Computed values

Task: estimate the r²SCAN shifted to the HSE06 gap result for Cd3O2S (Cc).
Answer: refractive index at long wavelengths 2.36, electronic permittivity 5.55, refractive index at 589 nm 2.33, birefringence at long wavelengths 0.025, birefringence at 589 nm 0.104 and onset of direct absorption at 1 per μm 1.19 eV

Task: estimate the r2SCAN result for Ca2MgRh4As3 (P-4m2).
Answer: electrons per atom (filled shells, Rh 4d) 8.5, band centre from the Fermi level (filled shells, Rh 4d) -2.67 eV, electrons per atom (filled shells, As 4s) 1.6, band centre from the Fermi level (filled shells, As 4s) -12.03 eV, electrons per atom (filled shells, As 4p) 3.8 and band centre from the Fermi level (filled shells, As 4p) -4.31 eV